First-principles data

HSE06 on r²SCAN+rVV10 geometries gives wurtzite ZnO with Mg on 25% of the cation sites, with the dopants filling whole columns along c (stress-free, Zn36Mg12O48 cell, uniform polarization reversal through the layered hexagonal structure) (remark: not checked against measurements) a transition-state energy for polarization switching, relative to the initial polar state of 88.5 meV per formula unit.